Calculated properties

NiCoGeSi (Pmn21) was studied in PET-OMat-S (machine-learned potential) (remark: without LO-TO splitting), where its highest phonon wavenumber at q = 0 (without LO–TO splitting) equals 398 1/cm.
Al2GaInSbAs3 (Pm) was studied in DFT-PBEsol (remark: doubtful), where its ΘD (elastic) equals 288.4 K.
La3AgGeS7 (P63) was studied in DFT-PBE, where its computed max. energy gap near EF equals 1.995 eV and its computed energy separation between the highest filled and lowest empty states equals 1.995 eV. In the lab, La3AgGeS7 (P63) shows a band gap of 2.5 eV (hexagonal).
The point defect Ga_Co (14-fold site) in Co3Ru2Si5 (P4/mmm) (1 of 12 replaced) was studied in PET-OMat-S (machine-learned potential), where its substitution energy equals 2.86 eV.
An isolated sheet of molybdenum disulfide was studied in DFT-HSE06, where its IP equals 6.36 eV.
Within PBE+D3(BJ), the point defect Ba_K in potassium bromide (R-3m) (doped with 25% barium and biaxially strained by -2.4% in the (111) plane) is found to have a computed max. energy gap near EF of 3.993 eV and a computed energy separation between the highest filled and lowest empty states of 0.000 eV. Measurements on undoped KBr (phase not stated) find a band gap of 7.4 eV (single crystal, direct).
Within PBE+D3(BJ), In5GaSe6 (Cm) is found to have a V/N of 28.3 Å^3/atom.
Within DFT-PBEsol, the (010) surface of Fe3Co (Cmmm) (7.9 Å film) is found to have a surface energy γ of 2.73 J/m².